DFT results

* ordered In0.25Ga0.75Sb in Amm2: SevenNet-0 (machine-learned potential) VRH shear modulus G 14.25 GPa, aggregate Young's modulus Y (VRH) 38.09 GPa, νH 0.337, empirical-model Hv 2.152 GPa, vL (polycrystal) 3.297 km s⁻¹, polycrystalline transverse sound velocity 1.637 km s⁻¹